Computed values

formula, space group, case, functional, work function Φ [eV]
Sn3HgSbP(20-1) surface, P2_1/m, -, r²SCAN+rVV10, 4.0
ZrTiPd intermetallic, P4/nmm, (103) face, r²SCAN+rVV10, 4.1